Calculated properties

r2SCAN run on LaF3 (Pmmn) finished: lanthanum 5d occupation number per atom = 0.9, VBM-referenced center of mass of the occupied La 5d partial DOS = -2.36 eV, lanthanum 4f occupation number per atom = 0.2, VBM-referenced center of mass of the occupied La 4f partial DOS = -1.57 eV, fluorine 2p occupation number per atom = 5.5, VBM-referenced center of mass of the occupied F 2p partial DOS = -1.49 eV
r²SCAN+rVV10 run on C₁₂H₁₂BBrCdN₈ (P4/n, tetragonal) finished: nitrogen 2p occupation number per atom = 3.6, VBM-referenced center of mass of the occupied N 2p partial DOS = -4.75 eV, hydrogen 1s occupation number per atom = 0.7, VBM-referenced center of mass of the occupied H 1s partial DOS = -6.50 eV, bromine 4p occupation number per atom = 5.8, VBM-referenced center of mass of the occupied Br 4p partial DOS = -0.31 eV